Calculated properties

Ag₂ZnSnS₃Te (space group P1, triclinic), As substituting for S (As_S) (site 2 of 2), substituted fraction x = 1/15 / PBEsol / ΔE_sub 1.4 eV
C15 TiCr₂, In substituting for Ti (In_Ti), substituted fraction x = 1/8 / PBEsol / ΔE_sub 1.2 eV
K₂CuNiF₆ (space group I4/mmm, tetragonal), Pb substituting for Cu (Pb_Cu), substituted fraction x = 1/4 / optB88-vdW (remark: doubtful: it includes the strain energy of another functional's geometry) / ΔE_sub -0.5 eV
Ba2MgAu3Ge4 (space group P-4m2), Ga substituting for Ge (site 1 of 3), 1 in 16 / PET-MAD-S 1.6 (machine-learned potential) / ΔE_sub -0.4 eV
Rb₂Sb₂SSe₃ (space group P1, triclinic), I substituting for Se (I_Se) (site 1 of 3), substituted fraction x = 1/12 / PET-OMat-S (machine-learned potential) / ΔE_sub 0.2 eV
B2 YbZn, Li substituting for Zn (Li_Zn), substituted fraction x = 1/16 / OFR2 (remark: doubtful: it includes the strain energy of another functional's geometry) / ΔE_sub 0.8 eV
Cs₂CaI₄ (space group I4/mmm, tetragonal), Br substituting for I (Br_I) (2-fold site), substituted fraction x = 1/20 / HSE06 (remark: doubtful: it includes the strain energy of another functional's geometry) / ΔE_sub -0.4 eV
face-centered cubic Ru, Pd at a substitutional site (Pd_Ru), substituted fraction x = 1/27 / PET-OMat-S (machine-learned potential) / ΔE_sub 0.2 eV
LaIr₂SnGe (space group P4/nmm, tetragonal), In substituting for Ge (In_Ge), substituted fraction x = 1/8 / HSE06 / ΔE_sub 1.0 eV
YCuAl (space group P31m), In substituting for Al, 1 in 9 / optB88-vdW (remark: doubtful: it includes the strain energy of another functional's geometry) / ΔE_sub 0.3 eV
SnSi₅ (space group Cmc2₁, orthorhombic), Ga substituting for Si (Ga_Si) (site 2 of 5), substituted fraction x = 1/30 / HSE06 / ΔE_sub 0.3 eV
NbRu₂Al (space group Fm3̄m, cubic), Cr substituting for Al (Cr_Al), substituted fraction x = 1/8 / MACE-MPA-0 (machine-learned potential) / ΔE_sub 2.5 eV
1T-HfTe₂, Y substituting for Hf (Y_Hf), substituted fraction x = 1/9 / N12 (remark: doubtful: it includes the strain energy of another functional's geometry) / ΔE_sub -0.5 eV
Mg₃Y₃PdGa₂ (space group P31m, trigonal), Ca substituting for Y (Ca_Y), substituted fraction x = 1/9 / OFR2 (remark: doubtful: it includes the strain energy of another functional's geometry) / ΔE_sub 0.7 eV
In₅GaSe₃S₃ (space group P3m1, trigonal), Si substituting for Ga (Si_Ga), substituted fraction x = 1/4 / LDA (remark: doubtful: it includes the strain energy of another functional's geometry) / ΔE_sub 1.6 eV
LaYBiTe (space group R3m, rhombohedral), P substituting for Te (P_Te), substituted fraction x = 1/7 / PET-MAD-S 1.6 (machine-learned potential) / ΔE_sub -0.3 eV
CrPd9Au2 (space group P4/mmm), In substituting for Au, 1 in 4 / HSE06 (remark: not the ground state; doubtful) / ΔE_sub -2.1 eV
GeSb₂Te₄ (space group R3m, rhombohedral), Se substituting for Ge (Se_Ge), substituted fraction x = 1/4 / rVV10 (remark: doubtful) / ΔE_sub 0.8 eV
matlockite-type EuOCl, H substituting for O (H_O), substituted fraction x = 1/8 / PBEsol / ΔE_sub 2.1 eV
RuRh₂NiAl₄ (space group Amm2, orthorhombic), Li substituting for Ni (Li_Ni), substituted fraction x = 1/4 / PBEsol / ΔE_sub 0.9 eV
PtPd₆Ag (space group P4/mmm, tetragonal), Fe substituting for Pt (Fe_Pt), substituted fraction x = 1/4 / r2SCAN (remark: doubtful: the cells may be in different spin or electronic states, so their differences needn't come from the stated change) / ΔE_sub -1.1 eV
CrNbCN (space group P4/mmm), P substituting for N, 1 in 8 / PBEsol / ΔE_sub 2.4 eV
Zr5ZnSn3 (space group P63/mcm), In substituting for Sn, 1 in 12 / WC (remark: doubtful: it includes the strain energy of another functional's geometry) / ΔE_sub 0.9 eV
TiMo₃Se₇Te (space group P1, triclinic), Cl substituting for Se (Cl_Se) (site 3 of 7), substituted fraction x = 1/14 / vdW-DF-cx (remark: doubtful: it includes the strain energy of another functional's geometry) / ΔE_sub -0.4 eV